Ta (Im-3m), Cu on Ta's site by r2SCAN meta-GGA (remark: the same calculation in PBEsol missed its lab check) => relaxation volume -5.6 Å^3, rate of change of formation energy with (110) in-plane biaxial tensile strain 68 meV/%, formation energy change per unit tensile strain under [100] uniaxial stress 18 meV/%
wurtzite GaN (P63mc), interstitial H, in its lowest form at each charge by DD-r²SCAN (remark: not checked against measurements) => relaxation volume (charge state +1, electron reservoir at the VBM) 6.7 Å^3, V_rel (q = +1, EF = CBM) 12.8 Å^3, linear strain dependence of the formation energy under in-plane biaxial tension on (001), defect charge +1, Fermi level pinned at the valence band edge -121 meV/%, linear coefficient of E_f(ε) for uniaxial stress in the [100] direction, ε > 0 in tension, charge state +1, εF at the VBM -41 meV/%